Computed values

When tetragonal YIn2AlN4 (space group I-4) is calculated with DFT-HSE06, the calculated minimum direct band gap is 2.634 eV.